Compound, Symmetry, Method, Elastic tensor component C44 [GPa], Poisson's ratio (Voigt–Reuss–Hill average), vL (polycrystal) [km/s], Shear sound speed (polycrystalline) [km/s], Debye temperature ΘD from the average sound velocity [K]
Sc4Rh2Ga intermetallic, "R-3m, No. 166", PET-MAD-S 1.6 (machine-learned potential), 50.34, 0.322, 5.195, 2.664, 332.4